{"compound": "GeHf2O6", "space_group": "C2", "method": "MACE-MPA-0+D3(BJ) (machine-learned potential)", "atomic volume [Å³/atom]": 16.9}
{"compound": "Fe4Co3Mn", "space_group": "Im-3m", "method": "PBEsol", "atomic volume [Å³/atom]": 11.0}
{"compound": "simple cubic Bi", "space_group": "No. 221", "method": "PBE", "ρ_calc [g/cc]": 9.848, "mean nearest-neighbour distance [angstrom]": 3.278, "lattice constant a [angstrom]": 3.278, "average distance from the Bi site to its 6 nearest neighbors [angstrom]": 3.278, "experiment": "Bi (rhombohedral, R-3m): density = 9.8 g/cm³ (298 K)"}
{"compound": "Ga3N2Sb", "space_group": "No. 186", "method": "PBE", "remark": "doubtful: it includes the strain energy of another functional's geometry", "ΔHf [eV/atom]": -0.08}